bare a-InGaZnO4 surface, O atom (in CHO2; bonded to C, and to In of the surface) of reacted HCOOH (split into CHO2 (on In and Zn) and H (on O)), coverage 0.86 per nm² by r²SCAN+rVV10 (remark: one small patch, and a learned potential made the glass; other products may be lower) -> bond length d(O-C) 1.25 Å, distance from adsorbate O to the bonded surface In atom 2.20 Å, height relative to the topmost heavy atom of the surface before adsorption 0.4 Å
reaction Ru(EtCp)(dmpd)* → Ru(cyclo[C(CHCH3)CHCHCHCH])(dmpd)* + H* on Ru(0001) precovered with 1.3 (EtCp) per nm², 1.59 nm² cell, dmpd: 2,4-dimethylpentadienyl by RPBE//rev-vdW-DF2 (remark: the reactant is unbound in this method, so this means little) -> forward activation barrier from the adsorbed reactant 0.77 eV